Simulation summary

compound	space group	case	method	remark	highest zone-center phonon frequency [cm⁻¹]
rhombohedral BiTl$_3$Se$_3$	R3m	-	PET-OMAD-S (machine-learned potential)	without LO-TO splitting	161
cubic SnPb$_7$Te$_8$	Fm$\bar{3}$m	-	DFT (r2SCAN)	without LO-TO splitting	108
monoclinic Cs$_4$H$_4$TeS$_3$	Cm	fixed Rb$_4$H$_4$TeS$_3$ cell	hybrid DFT (HSE06)	without LO-TO splitting	4285
rhombohedral RuCu$_2$Br$_6$	R$\bar{3}$	-	r2SCAN+rVV10	without LO-TO splitting	231
rhombohedral Ru$_2$Mo$_3$Cr	R$\bar{3}$m	-	DFT (PBEsol)	without LO-TO splitting	398
rhombohedral ordered SnSe$_{0.2}$Te$_{0.8}$	R$\bar{3}$m	-	SevenNet-0 (machine-learned potential)	without LO-TO splitting	147
orthorhombic AlTa$_2$HfC$_4$	Pmmm	-	DFT (PBEsol)	without LO-TO splitting	725
rhombohedral Mg$_3$RbCs$_2$H$_9$	R$\bar{3}$m	-	hybrid DFT (HSE06)	without LO-TO splitting	1252